crystal & system & functional & remark & result \\
\hline
a free-standing (101) film of 2 cation layers cut from tetragonal (P42/nmc) Hf0.5Zr0.5O2 & indexed on a 3.6 × 3.6 × 5.2 Å cell, Hf and Zr in alternate planes, with 4 × (O replaced by 2 F) on each face per 45 Å² cell & LDA on r2SCAN+rVV10 geometries & not checked against measurements; the film left that phase as it relaxed, and what it became depends on the search & unsigned vacuum potential jump ΔV_vac between opposite faces 0.04 eV \\
bond scission of adsorbed Al(CH3)3Cl that gives Al(CH3)3* and Cl* on nickel (111) & - & harmonic transition-state theory on optB88-vdW//rev-vdW-DF2 & the same calculation in rev-vdW-DF2 missed its lab check on barriers; a bond is so stretched that an adsorbate may be little more than its pieces; further bonds break past the saddle & lg(k_fwd/s⁻¹) at 200 °C 10.5; lg(k_fwd/s⁻¹) at 300 °C 10.9; lg(k_fwd/s⁻¹) at 400 °C 11.2 \\
C on Ga's site with added H near the interface of Al2O3 on GaN(0001) & 3.3 Å from the Al2O3/Ga-face GaN(0001) interface (interface 1), on the GaN side & HSE06 & one site in one model; the passivant doesn't stay bonded at the defect & net spin moment of the cell at charge +5 1 μB; max. Hirshfeld spin per atom (N, q = +5) 0.52 μB \\
a-InGaZnO (In:Ga:Zn = 10:1:1) & O atom (neighbours In at 2.09 Å (which has 5 O), In at 2.15 Å (5 O), In at 2.18 Å (6 O)), quenched structure 1, no defects, broadening of 1 eV, energy axis shifted so the ZnO peak matches experiment & LAK with a full core hole on r2SCAN geometries & not checked against measurements; a learned potential made the glass & peak absorption cross section at the oxygen K edge (1st peak out of 2) 1.09 Mb; maximum cross-section σ_max of O K-edge absorption peak 2 of 2 0.57 Mb \\
α-phase Al2O3(0001) surface after hydroxylation, with an areal density of bridging OH of 15.3 nm⁻² & reaction O-H* + Sb(OEt)3 → O-Sb(OEt)2* + EtOH (first ligand exchange), 1.37 nm² surface cell & transition-state theory on rev-vdW-DF2//r2SCAN+rVV10 & r2SCAN+rVV10 missed its lab check on barriers; this method's largest rise lies between other states & log10 k_ads→TS (k in s⁻¹) at 100 °C 5.8; log10 k_ads→TS (k in s⁻¹) at 200 °C 7.2; log10 k_ads→TS (k in s⁻¹) at 300 °C 8.1; log10 k_ads→TS (k in s⁻¹) at 400 °C 8.7 \\
short-circuited Pt(111)/wurtzite Al0.67Sc0.33N(0001)/Pt(111) capacitor & 8 cation planes thick, ordered alloy with zigzag chains of the rarer cation, fcc Pt strained to fit the film, abrupt single-domain model, with Ru in place of the metal of the electrode's first plane at its top interface & r2SCAN+rVV10 & not checked against measurements; an electrode reconstructed; such voltages were far off in lab checks, mostly with the wrong sign & built-in potential difference at zero D field (electron SBH, top minus bottom) -0.29 V \\
bixbyite In2O3(111) with a bridging hydroxyl coverage of 3.4 OH/nm² & reaction O-H* + O-GaMe2* → (O)2GaMe* + CH4 (later ligand exchange; following O-H* + GaMe3 → O-GaMe2* + CH4; the grafted Ga is bonded to one O and one OH of the surface), 1.78 nm² surface cell & HSE06-D3(BJ)//r2SCAN+rVV10 & not checked against measurements & reaction energy to the separated products at the best site found 0.66 eV \\
In-Ga-O in the amorphous phase (In:Ga at. ratio 2:1) & In atom (with a share of the trapped electrons; neighbours O at 2.14, 2.20, 2.20 and 2.25 Å; nearest metal In at 3.13 Å; 1.84 Å from the defect) at an O vacancy (charge 0; the missing O was bonded to 4 In; nearest metals In at 1.8 Å, In at 1.9 Å, In at 2.4 Å, In at 2.5 Å and Ga at 3.5 Å) & HSE06 ΔSCF on r2SCAN geometries & not checked against measurements; a learned potential made the glass & In 3d chemical shift in binding energy, referenced to the average of all In sites in the defect-free film -0.50 eV \\